First-principles data

When the (10-11) surface of ilmenite-type ZnGeO3 [R-3] (12.4 Å film) is calculated with HSEsol, the calculated bandgap is 3.54 eV.
When ordered Mg$_{0.2}$Zn$_{0.8}$S$_{0.8}$Te$_{0.2}$(11$\bar{2}$0) [R3m] (5.9 Å thick film) is calculated with PBEsol, the calculated bandgap is 2.23 eV.
We ran PBEsol on Ba2 Cu2 O3 S1 [Fmmm] and found that its calculated bandgap is 0.00 eV.
We ran PBEsol on Ca1 Ni4 Sn2(101) [I4/mcm] (5.4 Å thick film) and found that its calculated bandgap is 0.00 eV.
We ran r2SCAN+rVV10 on a sheet of NiS2 [P21/c] (1 layer) and found that its calculated bandgap is 1.09 eV. In experiments on bulk NiS2 (Pa-3), the band gap is 0.27 eV.
We ran HISS+SOC on a two-dimensional structure of Pt1 Se8 Sn2 Ta1 [Pm] (1-layer-thick film) and found that its calculated bandgap is 0.00 eV.
We ran HSE06 on Al1 Ga1 Ir2 Mg1 Ni1 Zr3 [Pm] and found that its calculated bandgap is 0.00 eV.
When aluminum orthoarsenate(100) [Cmmm] (15.0 Å thick film) is calculated with PBEsol, the calculated bandgap is 0.00 eV.